First-principles data

When ScAlSi2 in P-3m1 is calculated with HISS, the volume per atom is 17.6 Å³/atom.
When InGaAl3Sb5 in Cm is calculated with DFT-PBEsol, the volume per atom is 30.2 Å³/atom.
When LaY3Hf4O14 in R-3m (-1% equibiaxial strain in (0001)) is calculated with DFT-r2SCAN, the volume per atom is 13.0 Å³/atom.
When AlB2 in P6/mmm (+2% [11-20] uniaxial strain) is calculated with DFT-HSE06, the volume per atom is 8.6 Å³/atom.
When La3B2C2N2 in C2/m is calculated with DFT-r2SCAN, the volume per atom is 15.9 Å³/atom.
When Pd2Ni2GeTi in P4mm is calculated with DFT-r2SCAN, the volume per atom is 13.9 Å³/atom.
When spinel Ni2GeO4 (+1.5% [110] uniaxial strain) is calculated with MACE-MPA-0 (machine-learned potential), the volume per atom is 10.4 Å³/atom.
When Sc2CdGa2 in P4/mbm is calculated with HISS, the volume per atom is 19.7 Å³/atom.